Simulation summary

We ran DFT-r2SCAN on hexagonal La3CuIn3Ge2 in P-62m and found that its bare conduction-electron plasma energy E_p is 2.63 eV, its minimum principal-axis bare plasma energy ħω_p,min is 2.57 eV, its lowest plasmon energy is 12.86 eV, its solar energy absorption of an opaque layer is 43 %, its light transmittance τ_v of a 10 nm layer is 19 % and its width of the hyperbolic frequency range is 0.00 eV.

When Ca2Pt4Ga3Si in P-4m2 is calculated with DFT-r2SCAN, the average Bader volume of Ca is 13.4 Å3, the average Bader volume of Pt is 25.0 Å3, the average Bader volume of Ga is 14.2 Å3 and the average Bader volume of Si is 13.6 Å3.

When triclinic Bi2Se4Cl7 in P-1 is calculated with DFT-r2SCAN, the non-SOC r2SCAN band gap is 1.11 eV.

We ran DFT-r2SCAN on trigonal Co2Ga2Sn in P-3m1 and found that its average Bader volume of Co is 13.2 Å3, its average Bader volume of Ga is 15.1 Å3 and its average Bader volume of Sn is 18.0 Å3.

We ran r2SCAN+rVV10 on Y6PTe3S2 in C2/m and found that its elastic constant C44 is 63.7 GPa, its elastic constant C55 is 63.3 GPa, its elastic constant C66 is 50.4 GPa, its elastic constant C15 is -24.1 GPa, its elastic constant C25 is 24.0 GPa and its elastic constant C35 is 0.2 GPa.

When tetragonal LaPd6In in P4/mmm is calculated with DFT-r2SCAN, the density of states at the Fermi level is 0.36 per eV per atom.

When Zr2V2Ru in I4/mmm is calculated with DFT-r2SCAN, the formation enthalpy is -0.26 eV atom⁻¹.

We ran DFT-r2SCAN on tetragonal TiFeIr6 in P4/mmm and found that its nearest-neighbour Ir–Ir distance is 2.67 Å, its Fe–Ir nearest-neighbor distance is 2.69 Å and its Ti–Ir nearest-neighbor distance is 2.71 Å.

We ran DFT-r2SCAN on tetragonal Ta4GeB in P4/mcc and found that its formation enthalpy is -0.52 eV atom⁻¹.

We ran r2SCAN+rVV10 on tetragonal Na2HgGeS4 in I-4 and found that its ΔE(VB1–VB2) is 0.28 eV.

When orthorhombic BiSc2IrO8 in Cmmm is calculated with DFT-r2SCAN, the abs(m_spin) on Ir (SOC) is 0.74 Bohr magnetons.

When tetragonal TiNbNiAu in P4mm is calculated with DFT-r2SCAN, the N(E_F) with SOC is 0.50 per eV per atom.

We ran DFT-r2SCAN on hexagonal Hf6IrGa2 in P-62m and found that its occupation n_5d per Hf atom is 3.0, its band center ε_5d − E_F of occupied Hf states is -1.79 eV, its occupation n_5d per Ir atom is 7.9, its band center ε_5d − E_F of occupied Ir states is -3.61 eV, its occupation n_4s per Ga atom is 1.1 and its band center ε_4s − E_F of occupied Ga states is -6.53 eV.

When monoclinic Pb3SI3Br in P21/m is calculated with r2SCAN+rVV10 shifted to the HSE06 gap, the refractive index n (λ → ∞) is 2.59, the optical dielectric constant is 6.70, the refractive index at 589 nm is 2.81, the double refraction at long wavelengths is 0.089, the optical anisotropy Δn (589 nm) is 0.116 and the E_onset (direct absorption, α = 1/μm) is 2.96 eV.

When triclinic C10H9BrN2O3 in P-1 is calculated with r2SCAN+rVV10, the effective mass of holes at an angle of 8° to [10−1] is 1.7 mₑ and the hole effective mass at 13° from the b axis is 3.3 mₑ.

We ran DFT-r2SCAN on hexagonal Sr3Rh4Al12 in P63/mmc and found that its perceptual lightness L* is 74, its redness (a*) is -3, its CIELAB b* (+ yellow, − blue) is -6 and its C*_ab is 6.